Q: What does RPBE+D3 give for monoclinic ordered Al0.5Ga0.5P0.5As0.25Sb0.25 (C2, no. 5) (1 + 1 superlattice)?
A: The harmonic mean of the directional hole effective masses is 0.247 m0.

Task: estimate the GGA-PBEsol result for Ge2SnSiO8 (P1) (1 + 1 superlattice).
Answer: harmonic mean of the directional hole effective masses 3.282 m0